When ordered In2Se2.5S0.5 (C2/m, no. 12) is calculated with r²SCAN+rVV10, the elastic tensor component C46 is 0.6 GPa.
We ran r2SCAN on Li3Y2AlS6 (C2/m, no. 12) and found that its energy above the hull (EAH) is 67 meV per atom, its cohesive energy is 4.70 eV per atom and its mass per unit volume is 3.03 g/cm³.
When Sc2ZnIn3 (Fmmm, no. 69) is calculated with r2SCAN, the Bader volume averaged over Sc sites is 13.7 Å³, the Bader volume averaged over Zn sites is 19.9 Å³ and the Bader volume averaged over In sites is 26.7 Å³.
When Ni5GeB2 (I4/mcm, no. 140) is calculated with r2SCAN, the number of electrons in occupied 3d states per Ni atom is 8.8, the occupied Ni 3d band centre relative to EF is -2.44 eV, the number of electrons in occupied 4s states per Ge atom is 1.4, the occupied Ge 4s band centre relative to EF is -10.27 eV, the number of electrons in occupied 4p states per Ge atom is 3.2 and the occupied Ge 4p band centre relative to EF is -4.77 eV.
When C21H13N3O2 (P-1) is calculated with HSE06, the theoretical minimum direct energy gap is 2.74 eV and the theoretical band gap including spin-orbit coupling is 2.68 eV.
We ran r²SCAN+U on FeV2O4 (C2/c) and found that its effective mass of holes at 5° to the ab-plane normal is 3.7 m₀, its valence-band hole effective mass at an angle of 5° to a is 4.3 m₀ and its hole effective mass along the b axis is 8.2 m₀.
We ran r2SCAN on Ti13Sn3 (Amm2, no. 38) and found that its dNN(Ti–Ti) is 2.75 Å and its distance between the nearest titanium and tin atoms is 2.85 Å.
We ran r2SCAN on TiNi6Al (P4/mmm, no. 123) and found that its width of the energy range where the principal components of Re ε differ in sign is 0.00 eV and its average interband contribution to Im(ε) in the 800–2500 nm range is 44.
When Rh2AgB (P-3m1, no. 164) is calculated with r2SCAN, the unscreened Drude plasma energy is 5.84 eV, the minimum unscreened ħω_p over polarizations is 5.71 eV, the lowest plasmon energy is 22.67 eV, the quasi-static Q_LSPR (−ε1/ε2) at 633 nm is 0.53, the αs (opaque sample) is 37 % and the fraction of daylight transmitted by a 10-nm-thick film is 37 %.
We ran r2SCAN on HfTi4Zn (P4/mmm, no. 123) and found that its V/N is 17.6 Å^3/atom.
When CeUZn2Sb2O2 (P4mm) is calculated with r2SCAN, the E_form is -1.72 eV per atom.
When La3Mg3Ru2 (C2/m, no. 12) is calculated with r2SCAN, the spectral reflectance R(λ) at 450 nm is 51 %, the spectral reflectance R(λ) at 550 nm is 55 %, the spectral reflectance R(λ) at 633 nm is 54 % and the spectral reflectance R(λ) at 650 nm is 54 %.
We ran r2SCAN on Hf2Pd2Ga3 (C2/m, no. 12) and found that its ħω_p is 3.45 eV, its rms electron group velocity at EF is 4.83 ×10⁵ m/s, its product of resistivity and mean free path is 21.2 ×10⁻¹⁶ Ω m², its smallest intraband plasma frequency is 2.67 eV, its highest plasma frequency ωp in any direction is 4.01 eV and its electrical resistivity times electron mean free path (ρ·λ) for transport along the best axis is 15.8 ×10⁻¹⁶ Ω m².
We ran r²SCAN+U shifted to the HSE06 gap on BaLaCoNbO6 (P1, no. 1) and found that its n∞ is 2.19, its high-frequency dielectric constant is 4.78, its refractive index at 589 nm is 2.25, its birefringence Δn at long wavelengths is 0.030, its 589 nm birefringence is 0.032 and its Abbe value is 25.
We ran r²SCAN with spin–orbit coupling on TlI (Cmcm) and found that its spin-orbit-induced spin splitting in the valence band is 0.00 meV, its valence-band linear Rashba/Dresselhaus spin-splitting coefficient is 0.00 eV Å, its spin-orbit-induced spin splitting in the conduction band is 0.00 meV and its linear spin-splitting coefficient of the conduction band is 0.00 eV Å.
We ran r2SCAN on LaNiAl (P2_1/c, no. 14) and found that its unscreened Drude plasma energy is 2.21 eV, its minimum unscreened ħω_p over polarizations is 1.89 eV, its lowest plasmon energy is 12.33 eV, its αs (opaque sample) is 46 %, its fraction of daylight transmitted by a 10-nm-thick film is 23 % and its width of the energy range where the principal components of Re ε differ in sign is 0.00 eV.